r²SCAN+rVV10 gives an atomically thin sheet of TiSn4S9Se (space group Cm) (1 layer thick) a calculated band-gap energy of 0.60 eV.
r²SCAN gives KLiBr2 (potassium lithium bromide) (space group Cmcm) a volume per atom of 29.4 Å³ per atom.